Computed values

With r²SCAN, we obtain for KYP4O12 (potassium yttrium polyphosphate) (space group P2_1, No. 4) a nearest neighbours (P–O) of 1.48 Å, a nearest neighbours (Y–O) of 2.28 Å and a nearest neighbours (K–O) of 2.75 Å.
Calculations on NpInFeO6 (space group P4_2nm, No. 102) with r2SCAN+U yield a nearest neighbours (Fe–O) of 2.03 Å, a nearest neighbours (Np–O) of 2.07 Å and a nearest neighbours (In–O) of 2.14 Å.
With r²SCAN, we obtain for AuCoTa2 (space group P4mm, No. 99) a nearest neighbours (Ta–Co) of 2.59 Å, a nearest neighbours (Co–Au) of 2.75 Å and a nearest neighbours (Ta–Au) of 2.77 Å.
Calculations on Au6GeBi2 (space group P-3m1, No. 164) with r²SCAN yield a nearest neighbours (Au–Ge) of 2.61 Å and a nearest neighbours (Au–Bi) of 3.16 Å.
With r²SCAN, we obtain for Ti4GeC2As (space group P-6m2) a nearest neighbours (Ti–C) of 2.14 Å, a nearest neighbours (Ti–As) of 2.60 Å and a nearest neighbours (Ti–Ge) of 2.74 Å.
With r2SCAN+rVV10, we obtain for C11H9NO4 (space group P2_1, No. 4) a nearest neighbours (H–O) of 0.99 Å, a nearest neighbours (C–H) of 1.08 Å, a nearest neighbours (C–O) of 1.21 Å, a nearest neighbours (C–C) of 1.38 Å and a nearest neighbours (C–N) of 1.39 Å.
Calculations on Zn8SrBa3 (space group P3m1, No. 156) with r²SCAN yield a nearest neighbours (Zn–Zn) of 2.63 Å, a nearest neighbours (Sr–Zn) of 3.30 Å and a nearest neighbours (Ba–Zn) of 3.34 Å.
Calculations on YBaB12 (space group P4/mmm, No. 123) with r²SCAN yield a nearest neighbours (B–B) of 1.63 Å, a nearest neighbours (Y–B) of 3.03 Å and a nearest neighbours (Ba–B) of 3.08 Å.
Calculations on BaAsS3 (space group Pna2_1, No. 33) with r2SCAN+rVV10 yield a nearest neighbours (As–S) of 2.17 Å and a nearest neighbours (Ba–S) of 3.19 Å.
With r²SCAN, we obtain for CoFeN2 (space group R3m) a nearest neighbours (Co–N) of 1.87 Å and a nearest neighbours (Fe–N) of 1.87 Å.
Calculations on RuNi2U (space group P4/mmm, No. 123) with r²SCAN yield a nearest neighbours (Ni–Ni) of 2.67 Å and a nearest neighbours (U–Ru) of 2.67 Å.
Calculations on FeAsS (iron arsenide sulfide) (space group Pmn2_1, No. 31) with r²SCAN yield a nearest neighbours (Fe–S) of 2.24 Å and a nearest neighbours (Fe–As) of 2.34 Å.